Computed values

According to PBE+D3(BJ), Mo2SeTe3 [P3m1] (-1% uniaxial strain along [11-20]) has a V/N of 22.8 Å^3/atom. At the PBE+D3(BJ) level, Sn2SiO2 [I-4m2, #119] shows a mass density of 5.276 g/cc, an average distance from each atom to its closest neighbor of 2.172 Å, a lattice parameter along the a axis of 3.727 Å, a unit cell dimension c of 13.48 Å and an average nearest-neighbor distance at the 4-coordinate Si site of 2.586 Å. At the MACE-MPA-0 (machine-learned potential) level, MgCd2O3 [P-3m1, #164] ((0001) plane strained biaxially by +2%) shows an energy relative to the unstrained structure of 6.517 meV/atom and a ⟨σ∥⟩ (tension positive) of 4.180 GPa. At the rev-vdW-DF2 level, NbMo2ReS8 [P3m1, #156] ((0001)-plane biaxial strain: +3%, cell clamped out of plane) shows an average distance from each atom to its closest neighbor of 2.444 Å, a shortest Re–neighbor distance in the first coordination shell of 2.404 Å and a distance from Re to its farthest first-shell neighbor of 2.413 Å. At the PBE level, La2CoNiSe6 [R-3] shows a magnetization M of 0.08 μ_B/atom. According to MACE-MPA-0+D3(BJ) (machine-learned potential), Zn3H4O5 [P-3m1, #164] has a VRH shear modulus G of 28.02 GPa, a Young's modulus E in the Hill approximation of 73.77 GPa, a C11 of 142.2 GPa, a C12 of 83.25 GPa, a C13 of 20.55 GPa and a C33 of 100.6 GPa. At the MACE-MPA-0 (machine-learned potential) level, SnZnS2 [P4/mmm, #123] shows a formation energy per atom of -0.34 eV atom⁻¹. According to RPBE+D3, In2O3 [R-3, #148] has an E − E(R-3c) of 63.45 meV/atom. At the LDA level, WO3 [P4/nmm, #129] ((001)-plane biaxial strain: +1.6%, cell clamped out of plane) shows an average distance from each atom to its closest neighbor of 1.847 Å, a shortest W–neighbor distance in the first coordination shell of 1.779 Å and a distance from W to its farthest first-shell neighbor of 2.097 Å. At the PBEsol level, rock-salt CdTe [Fm-3m] (-3% biaxial strain in the (001) plane) shows a DOS near EF (about ±0.2 eV) of 0.385 states/eV per atom, a ⟨vF⟩ of 6.394 10⁵ m/s, an energy relative to the unstrained structure of 19.38 meV/atom and a ⟨σ∥⟩ (tension positive) of -4.100 GPa. At the rigid-ion Morse (force field) level, Ge3SiO8 [R-3] (-1.6% uniaxial strain along [1-100]) shows a V/N of 8.7 Å^3/atom. According to PBE, LaSi2NbO8 [I-4m2] has a formation energy per atom of -2.79 eV atom⁻¹. According to MACE-MPA-0 (machine-learned potential), LaYGa2O6 [P4/mmm, #123] has a formation energy per atom of -2.68 eV atom⁻¹. According to PBE, CuGaOTe [P3m1, #156] has a formation energy per atom of -0.44 eV atom⁻¹. At the PBEsol level, Sc2MgO4 [R3m, #160] (under an applied pressure of 5 GPa) shows a volume change of -3.153 %. At the PBEsol level, RuMo4 [I4/mmm] (at 4.5 GPa) shows a theoretical Eg of 0.00 eV. At the PBE+D3 level, AgBiO2 [Pmc2_1, #26] shows a V/N of 16.2 Å^3/atom. According to PBE+D3, Bi2Sb2Se3Te3 [R3m, #160] (remark: doubtful: the gap is so narrow that the bands may be inverted) has a harmonic mean of the directional hole effective masses of 0.127 mₑ. According to PBE0@PBE, defect chalcopyrite CdGa2Te4 [I-4, #82] has a theoretical Eg of 2.38 eV. At the HSE06 level, Ga3P2As [P3m1, #156] (at the lattice parameters of In3P2As) shows a theoretical Eg of 0.00 eV. At the optB88-vdW level, ReSTe [P-6m2, #187] shows a theoretical Eg of 0.00 eV. At the GFN1-xTB (tight binding) level, PbSi3C2Ge2 [P3m1, #156] shows a V/N of 17.3 Å^3/atom. Experimentally, unstrained GeO2 (rutile, P42/mnm) has a band gap of 4.6 eV. According to PBEsol, cristobalite-type GeO2 [P4_12_12, #92] ((001) plane strained biaxially by -1.6%) has a theoretical Eg of 3.08 eV. At the PBE level, ordered In0.75Al0.25As [Cm, #8] (-2% strain applied along the [100] axis) shows an energy relative to the unstrained structure of 3.118 meV/atom and a longitudinal stress in uniaxial tension (+) or compression (−) of -1.714 GPa.